DFT results

## HfThI8 in I-4m2
CAM-B3LYP+SOC results
calculated lowest direct bandgap: 4.649 eV

## HfSe₂Te₂Zr in P3̄m1, No. 164, -1% biaxial strain in the (0001) plane
vdW-DF3-opt1 results
electronic DOS in a window of about ±0.2 eV centered on the Fermi energy: 0.270 states/eV per atom
energy difference ΔE with respect to the unstrained lattice: 1.909 meV atom⁻¹
average in-plane stress (tensile positive): -1.032 GPa

## B₂Cr₃V in Fmm2, No. 42
DFT-r2SCAN results
electronic DOS in a window of about ±0.2 eV centered on the Fermi energy: 0.746 states/eV per atom

## ordered HgSe₀.₂₅Te₀.₇₅ in P4̄m2, No. 115
DFT-PBEsol results
elastic tensor component C44: 20.16 GPa
νH: 0.358
longitudinal sound speed in the polycrystalline material: 2.806 km/s
transverse elastic wave velocity in the polycrystal: 1.320 km/s
Debye temperature ΘD from the average sound velocity: 137.9 K

## zincblende CoN
DFT-PBEsol results
mean atomic volume: 9 A^3/atom

## Ga₃InPSb₃ in P3m1, No. 156
rVV10+SOC results
elastic tensor component C44: 19.90 GPa
νH: 0.269
Vickers hardness predicted by an empirical model: 3.679 GPa
longitudinal sound speed in the polycrystalline material: 3.907 km/s
transverse elastic wave velocity in the polycrystal: 2.197 km/s
Debye temperature ΘD from the average sound velocity: 235.2 K

## NbRh2 in Fd-3m
DFT-HSE06 results
electronic DOS in a window of about ±0.2 eV centered on the Fermi energy: 1.122 states/eV per atom

## ordered In₀.₂₅Al₀.₇₅Sb in P4̄m2, No. 115
DFT-PBEsol results
density: 4.636 g/cc
average nearest-neighbor distance: 2.692 Å
cell length a: 4.426 Å
c-axis length: 12.48 Å
average of the 4 shortest interatomic distances from the In site: 2.794 Å